Formula & Space group & Method & Result \\
\hline
In2Al2S5O & C2 & DFT (PBEsol) & calculated smallest direct gap 0.734 eV \\
Th5Bi3 & P63/mcm & r2SCAN meta-GGA & density of states within about 0.4 eV of the Fermi level 1.120 states/eV per atom \\